DFT results

Calculations on CaPd2CuAs (P4/nmm) with r2SCAN+rVV10 yield an energy of formation of -0.7 eV per atom. Calculations on tetragonal SrZnAl2Si (I4mm) with r2SCAN yield an energy of formation of -0.3 eV per atom. Calculations on tetragonal Li5Sc6Zn2Al5 (P4/mmm) with PBEsol yield an energy of formation of -0.3 eV per atom. With r2SCAN+rVV10, we obtain for BeAl2S4 (I-4) an energy of formation of -1.2 eV per atom. With r2SCAN+rVV10, we obtain for cubic Cs2ThBr6 (Fm-3m) an energy of formation of -2.1 eV per atom. Calculations on rhombohedral SmInSe2 (R-3m) with r2SCAN+rVV10 yield an energy of formation of -1.5 eV per atom. With r2SCAN, we obtain for Li8Pb3 (R-3m) an energy of formation of -0.4 eV per atom. Calculations on Rb2TeSe2 (Cmc21) with r2SCAN+rVV10 yield an energy of formation of -1.0 eV per atom.